{"compound": "Mn₄NbTi₅", "space_group": "P4/mmm", "method": "DFT (r2SCAN)", "d ln μ/d ln V of the magnetic moment μ": 5.26, "bulk modulus under hydrostatic loading [GPa]": 109}